We ran DFT-r2SCAN on orthorhombic intermetallic Sc3Ir4Al in Pmmm and found that its plasma energy in r2SCAN is 1.73 eV, its resistivity at 300 K of a square wire 8 nm wide in r2SCAN is 10.1 μΩ cm, its phonon-limited resistivity at 77 K by Ziman's formula in r2SCAN is 0.88 μΩ cm, its Drude lifetime of the electrons at 300 K in r2SCAN is 272 fs, its rise of the phonon-limited resistivity with temperature at 300 K is 0.379 % per K and its ratio of the highest to the lowest resistivity by direction in r2SCAN is 4.65.
When tetragonal CuHg2AlS4 (copper mercury aluminum sulfide) in I-4 (temperature: 300) is calculated with Boltzmann equation in PBEsol, the mean lattice thermal conductivity at 300 K by the Boltzmann equation in PBEsol is 1.22 W/(m K), the lattice thermal conductivity in its worst direction at 300 K by the Boltzmann equation in PBEsol is 1.17 W/(m K), the ratio of the best direction's lattice thermal conductivity to the worst's at 300 K by the Boltzmann equation in PBEsol is 1.06, the mean width of the phonons, as a share of their frequency, at 300 K by the Boltzmann equation in PBEsol is 3.44 % and the share of the lattice thermal conductivity that is tunnelling between modes at 300 K by the Boltzmann equation in PBEsol is 7.55 %.
When cubic intermetallic SrBe13 in Fm-3c is calculated with DFT-r2SCAN, the formation energy is -0.06 eV per atom.
When orthorhombic ordered Zr0.75Ti0.25N in Cmmm is calculated with DFT-r2SCAN, the volume is 11.5 Å³ per atom.